Simulation summary

With r²SCAN, we obtain for the (11-20) surface plane of trigonal SrSiTeO6 (space group P312, no. 149) (O termination above O and O) a displacement of surface oxygen atoms away from the middle of the slab of 0.10 Å.